Simulation summary

Crystal & Case & Functional & Remark & Result \\
\hline
initially bare Au(111), after adsorbing 13.7 F per nm² & reaction 1/2 F2(g) → F(surface), 0.87 nm² cell & r²SCAN+rVV10 & this method missed its lab check; a rebuilt layer, which a real surface needn't reach & average ΔE of reaction over the coverage range from zero to the present coverage -1.78 eV; mean reaction energy between 10.3 nm⁻² and this coverage -1.67 eV \\
elementary step SiF2CH3(ad) → CH3(ad) + SiF2(ad) on HfSi(210) terminated by Si atoms (axis order b < c < a) & - & optB88-vdW//rev-vdW-DF2 & the same calculation in rev-vdW-DF2 missed its lab check & forward barrier Ea,fwd, referenced to the adsorbed reactant 1.00 eV \\
4H-SiC & germanium-vacancy pair (GeSi–VC), in its lowest form at each charge & r2SCAN & not checked against measurements & relaxation volume in charge state +2 with the Fermi level at the valence band maximum 2.2 Å^3; charge-state +2 relaxation volume, Fermi level pinned to the conduction band edge 2.9 Å^3; sensitivity of the defect formation energy to biaxial tensile strain in the (001) plane, charge state +2, electron chemical potential at the VBM -95 meV/%; strain derivative of the defect formation energy for uniaxial stress along [100] (tensile strain positive), charge state +2, EF at the VBM, minimum over defect orientations -62 meV/%; upper limit over orientations of the formation energy vs. tensile strain slope, uniaxial stress along [100], charge +2, Fermi energy at the valence band edge -26 meV/% \\
O-precovered Ru(0001) (0.25 ML, hcp sites, 2×2) & Br atom (in Br3Ti; bonded to Ti, and to Ru of the surface) of reacted TiBr4 (split into Br3Ti (on O and Ru) and Br (on Ru)), coverage 0.99 per nm² & PBEsol ΔSCF on r²SCAN+rVV10 geometries & its lab check passed, but had no case like this; other products may be lower & BE(Br 3d5/2) relative to the Fermi edge with single-line experimental calibration 69.05 eV \\
N2O* dissociation to NO* + N* on O/Ir(111) with 9.7 O atoms/nm² & 1.03 nm² cell & r²SCAN+rVV10//rev-vdW-DF2 & the same calculation in rev-vdW-DF2 missed its lab check on clean surfaces' barriers; the layer rearranges into a higher form than its reference, and a lower one may exist; the search may have missed a lower arrangement of the layer & forward barrier Ea,fwd, referenced to the adsorbed reactant 1.40 eV; activation barrier for the back reaction starting from separately adsorbed products 0.88 eV; transition-state energy referenced to the vapour-phase reactant 1.10 eV \\
beta-Si3N4 & aluminum-carbon pair (AlSi–CSi), net spin 2 μB at charge +1 and 1 μB at charge 0 & r2SCAN & the same atoms are lower as another defect; one charge would lose its carrier to a band; this method missed its lab check & trap level Et − Ev (+/0) -0.31 eV; donor ionization energy (+/0) 5.30 eV \\
sinoite (Si2N2O) & aluminum-oxygen pair (AlSi–ON), charge -1, spin 1/2, about C1 symmetry, nucleus: N with 3 Si at 1.72 to 1.74 Å, 1.74 Å from the atom with the most spin & HSE06 & this charge is never the stable one & p-projected spin magnetization within the atom's PAW sphere 0.038 electrons \\
WS2 (2H polytype, P63/mmc) containing 7.7×10²⁰ Si atoms per cm³ on 2.08% of its S lattice sites & bulk layered crystal, periodic array of neutral dopants, at the undoped r2SCAN+rVV10 lattice, no spin-orbit coupling & r²SCAN on r²SCAN+rVV10 geometries & not checked against measurements & energy of the conduction valley at 0.25 along K→H above the CBM, undoped host 0.168 eV; doped-minus-undoped energy of the conduction valley at 0.25 of the way from K to H relative to the conduction band edge 0.022 eV \\
cubic ZnTe & substitutional nickel impurity at the zinc site (NiZn), net spin 2 μB at charge 0 and 1 μB at charge -1 & HISS & such values missed their lab check & luminescence band width at 0 K for capture of an electron by the defect with charge 0 0.12 eV; photoluminescence linewidth at 0 K for recombination of a valence-band hole with the defect in charge state -1 0.12 eV \\
glassy TiSi2O6 & one Ne atom & rev-vdW-DF2 on r²SCAN+rVV10 geometries & not checked against measurements; a learned potential made the glass; in some cells counted from a lower form of the glass & ΔE_sol (free gas → lowest-energy site, negative if exothermic, median over 5 cells) -0.10 eV \\
a free-standing (001) film of 6 cation layers cut from polar orthorhombic (Pca21) Hf0.5Zr0.5O2 & polar axis c, Hf and Zr in alternate planes, 1×2 cell, with 2 × (OH⁻ added on the positive face and H⁺ added on the negative face), doped with 1 Ca for Hf and 1 O vacancy per 53 Å² cell, dopants in the outermost cation layer at the polarization's negative face & r²SCAN+rVV10 & not checked against measurements & average bond-vector distortion on doping, cation layer 1 counted from the P⁺ face 0.00 Å; average bond-vector distortion on doping, cation layer 2 counted from the P⁺ face 0.01 Å; average bond-vector distortion on doping, cation layer 3 counted from the P⁺ face 0.02 Å; average bond-vector distortion on doping, cation layer 4 counted from the P⁺ face 0.06 Å; average bond-vector distortion on doping, cation layer 5 counted from the P⁺ face 0.27 Å; average bond-vector distortion on doping, cation layer 6 counted from the P⁺ face 0.64 Å \\
ligand redistribution ZrF4(g) + GeH4(g) → ZrHF3(g) + GeH3F(g) & - & CCSD(T)//ωB97X-D3(BJ) & not checked against measurements & reaction enthalpy ΔHr (298 K) 170.7 kJ/mol \\